Calculated properties

compound & space group & system & theory & work function [eV] \\
\hline
LaAuSn(0001) surface & #186 & outermost layer half a plane of La, subsurface Sn & DFT-r2SCAN & 2.26 \\
LaMg5Ir2(100) surface & #71 & outermost layer LaMg5Ir2, subsurface LaMg5Ir2 & DFT-r2SCAN & 3.60 \\
LaRhGe3 & I4mm & (001) surface, ending in La over Ge & DFT-r2SCAN & 2.62 \\
ordered Sn0.125Ge0.875(100) surface & #215 & outermost layer SnGe, subsurface 2 Ge & DFT-r2SCAN & 4.63 \\
TaCr2 & Fd-3m & (111) surface, ending in 3 Cr over Ta & DFT-r2SCAN & 5.06 \\
Zr2CoP(001) surface & #11 & outermost layer Zr, subsurface P & DFT-r2SCAN & 2.48 \\
HfMo2(111) surface & #227 & outermost layer half a plane of Hf, subsurface 3 Mo & DFT-r2SCAN & 3.76 \\
Y2Co2In & Cmmm & (001) surface, ending in 2 Y over Co2In & DFT-r2SCAN & 3.23 \\
filled skutterudite LaFe4P12(100) surface & - & outermost layer LaP4, subsurface 4 P & DFT-r2SCAN & 4.23 \\
La3Ni2P2N3(103) surface & #139 & outermost layer La, subsurface Ni & DFT-r2SCAN & 2.70 \\
lanthanum sesquicarbide (La2C3) & #220 & (211) surface, outermost layer La, subsurface La and C & DFT-r2SCAN & 2.32 \\
MnNiAs(10-10) surface & #189 & outermost layer Mn, subsurface As & DFT-r2SCAN & 4.11 \\
Sc6CoAl2(10-10) surface & #189 & outermost layer Sc, subsurface Al & DFT-r2SCAN & 3.71 \\
Mg2FeIr5B2 & P4/mbm & (310) surface, ending in Fe (out of Fe2Ir2B2) over Mg & DFT-r2SCAN & 4.56 \\
Hf5Si3(0001) surface & #193 & outermost layer 2 Hf, subsurface Hf3Si3 & DFT-r2SCAN & 3.03 \\
La3Sn7 & Cmmm & (001) surface, ending in 5 Sn over La3Sn2 & DFT-r2SCAN & 4.54 \\
La4RuAu3(100) surface & #6 & outermost layer LaAu, subsurface Au & DFT-r2SCAN & 2.69 \\
Ba6Fe8S15(101) surface & #87 & outermost layer S, subsurface BaFeS2 & DFT-r2SCAN & 3.99 \\
Sc2RhB6 & Pbam & (100) surface, ending in ScB over B & DFT-r2SCAN & 3.77 \\
Ta3W(011) surface & #71 & outermost layer half a plane of Ta, subsurface Ta and W & DFT-r2SCAN & 3.91 \\
B2 PdAl(100) surface & #221 & outermost layer Al, subsurface Pd & DFT-r2SCAN & 4.00 \\
RhPb(0001) surface & #191 & outermost layer 2 Pb, subsurface Rh3Pb & DFT-r2SCAN & 4.09 \\
Y2Rh2In3 & C2/m & (001) surface, ending in Y over Rh & DFT-r2SCAN & 3.21 \\
La2Pt3Ge & Pmm2 & (111) surface, ending in Pt over Pt and 2 La & DFT-r2SCAN & 3.53 \\